Calculated properties

MgInPS in Pmn2₁
functional: a calculation of effective masses (r2SCAN on HSE06's structure, without spin-orbit coupling)
remark: or more
m_h* along the heaviest direction: 50 m₀

Ag2MgGeSe4 in I-42m
functional: DFT-r2SCAN
m_h* along the heaviest direction: 0.961 m₀
energy separation between the highest and second-highest valence bands at the VBM k-point: 0.00 eV

LiMnP in P4/nmm
functional: DFT-r2SCAN
m_h* along the heaviest direction: 17.15 m₀
energy separation between the highest and second-highest valence bands at the VBM k-point: 0.00 eV
minimum interband spacing to the next-higher band over near-edge electron states: 0.00 eV
closest approach in energy of the top valence band to the next lower band around the VBM: 0.00 eV

Rb₂AgBiBr₆ in Fm3̄m
functional: r2SCAN+rVV10
m_h* along the heaviest direction: 0.39 m₀
energy separation between the highest and second-highest valence bands at the VBM k-point: 0.71 eV
minimum interband spacing to the next-higher band over near-edge electron states: 2.10 eV
closest approach in energy of the top valence band to the next lower band around the VBM: 0.61 eV
max(m_e*, m_h*) over all directions: 0.39 m₀
max(m*_DOS,e, m*_DOS,h): 1.04 m₀

Li₅PaO₅ in C2/m
functional: DFT-r2SCAN
m_h* along the heaviest direction: 5.70 m₀
energy separation between the highest and second-highest valence bands at the VBM k-point: 0.29 eV
minimum interband spacing to the next-higher band over near-edge electron states: 0.63 eV
closest approach in energy of the top valence band to the next lower band around the VBM: 0.09 eV
absolute CBM offset between spin channels: 0.00 eV
absolute VBM offset between spin channels: 0.00 eV

MgMn2Sb2 in P-3m1
functional: DFT-r2SCAN
m_h* along the heaviest direction: 1.70 m₀
energy separation between the highest and second-highest valence bands at the VBM k-point: 0.12 eV
minimum interband spacing to the next-higher band over near-edge electron states: 0.13 eV
closest approach in energy of the top valence band to the next lower band around the VBM: 0.00 eV

HgBr₂ (mercury(II) bromide) in Cmc2₁
functional: DFT-r2SCAN
m_h* along the heaviest direction: 3.26 m₀
energy separation between the highest and second-highest valence bands at the VBM k-point: 0.35 eV
minimum interband spacing to the next-higher band over near-edge electron states: 0.97 eV
closest approach in energy of the top valence band to the next lower band around the VBM: 0.00 eV
larger of the average electron and hole effective masses in r2SCAN: 1.87 m₀
electron–hole mass asymmetry at the r²SCAN level (larger mean mass divided by smaller): 4.66

CsCaI3 in I4/mcm
functional: r2SCAN+rVV10
m_h* along the heaviest direction: 2.76 m₀
energy separation between the highest and second-highest valence bands at the VBM k-point: 0.38 eV
minimum interband spacing to the next-higher band over near-edge electron states: 0.00 eV
closest approach in energy of the top valence band to the next lower band around the VBM: 0.00 eV
absolute CBM offset between spin channels: 0.00 eV
absolute VBM offset between spin channels: 0.00 eV

CaNb2O4 in Pbcm
functional: DFT-r2SCAN
m_h* along the heaviest direction: 0.98 m₀
energy separation between the highest and second-highest valence bands at the VBM k-point: 0.53 eV
minimum interband spacing to the next-higher band over near-edge electron states: 0.05 eV
closest approach in energy of the top valence band to the next lower band around the VBM: 0.32 eV

anatase-type zirconium dioxide
functional: DFT-r2SCAN
m_h* along the heaviest direction: 2.21 m₀
energy separation between the highest and second-highest valence bands at the VBM k-point: 0.00 eV
minimum interband spacing to the next-higher band over near-edge electron states: 0.85 eV
closest approach in energy of the top valence band to the next lower band around the VBM: 0.00 eV

Rb₂NaScCl₆ in Fm3̄m
functional: r2SCAN+rVV10
m_h* along the heaviest direction: 2.13 m₀
energy separation between the highest and second-highest valence bands at the VBM k-point: 0.00 eV
minimum interband spacing to the next-higher band over near-edge electron states: 0.00 eV
closest approach in energy of the top valence band to the next lower band around the VBM: 0.00 eV
absolute CBM offset between spin channels: 0.00 eV
absolute VBM offset between spin channels: 0.00 eV

YInSe₂ in R3̄m
functional: r2SCAN+rVV10
m_h* along the heaviest direction: 0.38 m₀
energy separation between the highest and second-highest valence bands at the VBM k-point: 1.70 eV
minimum interband spacing to the next-higher band over near-edge electron states: 0.04 eV
closest approach in energy of the top valence band to the next lower band around the VBM: 1.61 eV

vacancy-ordered double perovskite cesium hexaiodostannate
functional: DFT-r2SCAN
m_h* along the heaviest direction: 1.305 m₀
energy separation between the highest and second-highest valence bands at the VBM k-point: 0.00 eV

Hg₅As₂I₄ in P2₁
functional: r2SCAN+rVV10
m_h* along the heaviest direction: 7.22 m₀
energy separation between the highest and second-highest valence bands at the VBM k-point: 0.09 eV
minimum interband spacing to the next-higher band over near-edge electron states: 1.45 eV
closest approach in energy of the top valence band to the next lower band around the VBM: 0.00 eV
absolute CBM offset between spin channels: 0.00 eV
absolute VBM offset between spin channels: 0.00 eV

Ag₂CuTaSe₄ in P4̄2m
functional: DFT-PBE
m_h* along the heaviest direction: 2.86 m₀
hole DOS mass: 1.21 m₀
energy separation between the highest and second-highest valence bands at the VBM k-point: 0.09 eV
closest approach in energy of the top valence band to the next lower band around the VBM: 0.03 eV

BaTeO₃ (barium tellurite) in Pna2₁
functional: DFT-r2SCAN
m_h* along the heaviest direction: 2.71 m₀
energy separation between the highest and second-highest valence bands at the VBM k-point: 0.50 eV
minimum interband spacing to the next-higher band over near-edge electron states: 0.02 eV
closest approach in energy of the top valence band to the next lower band around the VBM: 0.35 eV
absolute CBM offset between spin channels: 0.00 eV
absolute VBM offset between spin channels: 0.00 eV